V2In2O7 in Fd-3m, cubic, element: Li by r2SCAN => mean binding energy of Li in the voids 1.34 eV, mean voltage on filling with Li 1.34 V, swelling on filling with Li 39.1 %, Li atoms taken up per formula unit 4, energy above rivals once filled with Li 289 meV per atom
TaRbSBr4 in C2, monoclinic, element: Li by HSE06+D3 => mean binding energy of Li in the voids 1.69 eV, mean voltage on filling with Li 1.69 V, swelling on filling with Li 10.0 %, energy above rivals once filled with Li 238 meV per atom, theoretical band gap once filled with Li 1.19 eV